compound; case; theory; remark; tensile stress at 20.25% strain [GPa]; tensile stress at 21% strain [GPa]
substitutional W at the Σ5(310)[001] symmetric tilt grain boundary in fcc Cu; one W per 0.20 nm² of grain boundary, 0 K tensile test along the boundary normal without Poisson contraction, 40-site bicrystal, smallest width 3.6 Å, boundary separation 12 Å, strain referenced to the pristine bicrystal length, tensile positive; r²SCAN; not fully relaxed; 14.3; 14.7